r2SCAN+rVV10 predicts that the reaction C6H11* + H2 → C6H12 + H* at a full inhibitor layer of 3-hexyne (bound by hexyne + H* → C6H11*; 2.5 per nm²) on amorphous HfO2 surface bearing 6.7 OH groups per nm² (surface cell area 1.19 nm²) (remark: this method missed its lab check on layers' densities and losses; one patch of a glass that a learned potential made) has a reaction energy (from the separated reactants to the separated products) of -0.26 eV. optB88-vdW//rev-vdW-DF2 gives the reaction TiF* + H* → Ti* + HF* on Si-terminated C54-TiSi2(111) (remark: this method puts whole depositions too far uphill) a reaction energy (each species adsorbed separately) of 2.25 eV. HSE06-D3(BJ)//r2SCAN+rVV10 predicts that the ligand transfer F* + SiCl4 → Cl* + SiFCl3, which hands Cl to a top Zr atom (originally bonded to 6 F) on β-ZrF4(100) (1.54 nm² cell) (remark: not checked against measurements; the product has a lower form) has a reaction energy (from the separated reactants to the separated products) of 0.08 eV and a desorption energy of the gaseous product of 0.72 eV. rev-vdW-DF2 gives the reaction HCOOH* + O* → HCOO* + OH* on Mo(321) (remark: not checked against measurements) a reaction energy (each species adsorbed separately) of -0.62 eV. r2SCAN+rVV10//rev-vdW-DF2 predicts that the reaction SiIN(C(CH3)(NCH(CH3)2))(CH(CH3)2)* → iPr-amd* + SiI* on Si-terminated CoSi2(111) (iPr-amd: N,N'-diisopropylacetamidinate) (remark: not checked against measurements) has a reaction energy (each species adsorbed separately) of -0.30 eV. RPBE//rev-vdW-DF2 predicts that the reaction Ti(CH3)* → Ti* + CH3* on Si-terminated TiSi(210) (axes b < c < a) (remark: this method puts whole depositions too far uphill) has a reaction energy (each species adsorbed separately) of 0.83 eV. r2SCAN+rVV10//rev-vdW-DF2 gives the bond-breaking step that turns adsorbed TiHNF into adsorbed TiNF plus hydrogen adatom on N/Ti-terminated TiN(100) (remark: this method puts whole depositions too far uphill) a reaction energy (each species adsorbed separately) of 1.20 eV. r2SCAN+rVV10//rev-vdW-DF2 predicts that the reaction CH* → C* + H* on Si-terminated MnP-type RhSi(011) (axes b < a < c) (remark: not checked against measurements) has a reaction energy (each species adsorbed separately) of 0.66 eV. rev-vdW-DF2 predicts that the bond-breaking step HCHO* → HCO* + hydrogen adatom on iridium (111) with a preadsorbed CH density of 3.9 nm⁻² (supercell area of 1.03 nm²) (remark: not checked against measurements) has a reaction energy (each species adsorbed separately) of -0.57 eV. optB88-vdW//rev-vdW-DF2 gives the reaction CpH* → (Cp)* + H* on Co/Si-terminated CoSi(100) (remark: not checked against measurements) a reaction energy (each species adsorbed separately) of 0.10 eV. r2SCAN+rVV10 predicts that the reaction SiHMe3 → SiMe3* + H* (dissociative adsorption) on clean W(110) (1.13 nm² supercell) (remark: not checked against measurements) has a reaction energy (from the separated reactants to the product) of -2.35 eV. optB88-vdW//rev-vdW-DF2 gives the conversion of adsorbed Mo(NH2)Br2 to adsorbed Mo(HBr)(NH)Br on Mo/N-terminated β-Mo2N(001) (remark: this method puts whole depositions too far uphill; the program warned about an electronic state) a reaction energy (each species adsorbed separately) of 1.82 eV. RPBE//rev-vdW-DF2 predicts that the reaction HCOOH* → HCO* + OH* on Rh(111) (remark: not checked against measurements) has a reaction energy (each species adsorbed separately) of 0.39 eV. r2SCAN+rVV10 predicts that the reaction [C2F3O2]* + HfCp(NMe2)3 → NMe2* + [C2F3O2]Hf(C5H5)(NMe2)2* (HfCp(NMe2)3 = (cyclopentadienyl)tris(dimethylamido)hafnium) at a full inhibitor layer of CF3COOH (bound by CF3COOH → C2O2F3* + ½ H2; 6.1 per nm²) on clean Cu(111) (surface cell area 1.48 nm²) (remark: not checked against measurements; a surface atom is drawn up, over an unknown barrier) has a reaction energy (from the separated reactants to the adsorbed products) of 0.78 eV. r2SCAN+rVV10//rev-vdW-DF2 predicts that the bond-breaking step that turns adsorbed AlHCl into adsorbed AlH plus chlorine adatom on Al/Rh-terminated RhAl(110) (remark: this method puts whole depositions too far uphill; a bond is so stretched that an adsorbate may be little more than its pieces) has a reaction energy (each species adsorbed separately) of 0.74 eV. rev-vdW-DF2//r2SCAN+rVV10 gives the reaction FC6H4NH2 → C6H5FN* + H* (by N-H scission, opening one of the surface's Si-O bonds) on amorphous SiO2 surface bearing 4.1 OH groups per nm² (surface cell area 1.45 nm²) (remark: not checked against measurements; one patch of a glass that a learned potential made; the slab has a lower form) a reaction energy (from the separated reactants to the adsorbed products, with the surface annealed) of -0.31 eV.